[TM] TiV5 (Cmmm): N(E) within ~0.2 eV of EF = 1.698 states/eV per atom
[SOGGA] CuGe2Pd8(001) slab (Immm), 11.5 Å thick film: N(E) within ~0.2 eV of EF = 0.575 states/eV per atom
[rev-vdW-DF2] CaNbRh2(110) slab (P4/mmm), 6.7 Å thick film: N(E) within ~0.2 eV of EF = 0.936 states/eV per atom
[GAM] AgInSn(110) slab (F-43m), 11.7 Å thick film: N(E) within ~0.2 eV of EF = 0.496 states/eV per atom
[r2SCAN] NiPt2(001) slab (I4/mmm), 5.5 Å thick film: N(E) within ~0.2 eV of EF = 0.977 states/eV per atom, spin polarisation of the electronic states near the Fermi level = -61.74 %, max. atomic spin moment ms = 1.166 Bohr magnetons, orbital magnetic moment of the most magnetic element = 0.042 Bohr magnetons
[PBEsol] Mn4RhTa5(110) slab (P4/mmm), 8.5 Å thick film: N(E) within ~0.2 eV of EF = 0.908 states/eV per atom
[r2SCAN] Ir2Ti3Zn3(10-10) slab (P-62m), 6.0 Å thick film: N(E) within ~0.2 eV of EF = 0.727 states/eV per atom
[PBEsol] Au5CuSn4, thin (110)-oriented layer, approx. thickness 12 Å, Ag instead of the outermost Sn: N(E) within ~0.2 eV of EF = 0.407 states/eV per atom
[rev-vdW-DF2] Ge2Pt, thin (110)-oriented layer, approximately 11 Å thick: N(E) within ~0.2 eV of EF = 0.380 states/eV per atom
[vdW-DF3-opt1] MoPd2(100) slab (Cmcm), 8.2 Å thick film: N(E) within ~0.2 eV of EF = 1.284 states/eV per atom
[r2SCAN] CoRh2Te4, thin (001)-oriented layer, around 12 Å in thickness, indices relative to the ordered structure's axes, outermost Te exchanged for Se: N(E) within ~0.2 eV of EF = 0.703 states/eV per atom
[r2SCAN] Al4CoNi2 (C2/m): N(E) within ~0.2 eV of EF = 0.330 states/eV per atom
[r2SCAN] In2PAs (P4/mmm): N(E) within ~0.2 eV of EF = 0.513 states/eV per atom, ⟨vF⟩ = 6.580 10⁵ m/s
[LDA+SOC] AuCu2Sn4, thin (0001)-oriented layer, around 9 Å in thickness, indices relative to the ordered structure's axes, outermost Sn exchanged for In: N(E) within ~0.2 eV of EF = 0.481 states/eV per atom
[HSE06] MnSi2, (001) film, about 15 Å thick, with Ge for the outermost Si: N(E) within ~0.2 eV of EF = 0.328 states/eV per atom, spin polarisation of the electronic states near the Fermi level = -70.52 %, max. atomic spin moment ms = 2.824 Bohr magnetons
[LDA] SrCaAg2, (110) film, about 11 Å thick, with Ba for the outermost Ca: N(E) within ~0.2 eV of EF = 0.761 states/eV per atom